r2SCAN+rVV10 gives InSn5Se6 (C2/m) an electrons per atom (filled shells, Se 4p) of 4.5 and a band centre from the Fermi level (filled shells, Se 4p) of -3.51 eV.